Computed values

With AM05, we obtain for HgMg4Se2Te3 in R3m (+1.6% uniaxial strain along [11-20], other dimensions held) a directionally averaged hole effective mass (harmonic mean) of 0.282 m_0.

Calculations on ZnMn2SnO6 in R3 (spins ferromagnetic) with r2SCAN+rVV10 yield a directionally averaged hole effective mass (harmonic mean) of 0.666 m_0 and a largest on-site spin moment of 4.077 μB.

Calculations on Cs2UO2I4 in C2/m with BEEF-vdW (remark: doubtful) yield a directionally averaged hole effective mass (harmonic mean) of 1.627 m_0.

Calculations on SrPdSb2O6 in R3 (on the lattice of SrPdBi2O6) with LDA (remark: doubtful) yield a directionally averaged hole effective mass (harmonic mean) of 4.407 m_0.

With GFN1-xTB (tight binding), we obtain for W2MoSe6 in P-6m2 (at 1.5 GPa) a directionally averaged hole effective mass (harmonic mean) of 0.657 m_0.

Calculations on AgInSe2 (silver indium selenide) in P42/m (+1% uniaxial strain along [100], other dimensions held) with r2SCAN (remark: doubtful) yield a directionally averaged hole effective mass (harmonic mean) of 0.846 m_0.

With SCAN, we obtain for M'-lutetium tantalate a directionally averaged hole effective mass (harmonic mean) of 1.981 m_0.

With r2SCAN+D3(BJ), we obtain for I2Br in C2 (+1% uniaxial strain along [100]) (remark: doubtful) a directionally averaged hole effective mass (harmonic mean) of 0.970 m_0.

With LDA+SOC, we obtain for Na2Se (sodium selenide) in Pn-3m (on the lattice of Ag2Se) a directionally averaged hole effective mass (harmonic mean) of 0.634 m_0.

With LDA, we obtain for HfSn2S2Se4 in P3m1 a directionally averaged hole effective mass (harmonic mean) of 0.556 m_0.

Calculations on SrPbZn2Cl8 in I-4 with LDA (remark: doubtful) yield a directionally averaged hole effective mass (harmonic mean) of 1.301 m_0.

With rVV10, we obtain for C3H12AlN in R3m (at 2 GPa) (remark: doubtful) a directionally averaged hole effective mass (harmonic mean) of 2.414 m_0.

With TASK, we obtain for Cu4Hf2Se5S in Pm a directionally averaged hole effective mass (harmonic mean) of 0.436 m_0 and an optical transition energy (median) of 4.497 eV.

With PBEsol, we obtain for BaBiBS4 in C2/m a directionally averaged hole effective mass (harmonic mean) of 0.685 m_0.

Calculations on GeBi2Te4 in R-3m (-2.4% uniaxial strain along [11-20]) with rVV10 yield a directionally averaged hole effective mass (harmonic mean) of 0.111 m_0, a strain energy per atom of 3.247 meV atom⁻¹ and a σ (uniaxial, tension positive) of -1.282 GPa.

Calculations on Ca2ScAgS4 in P2/m with GLLB-SC yield a directionally averaged hole effective mass (harmonic mean) of 0.664 m_0.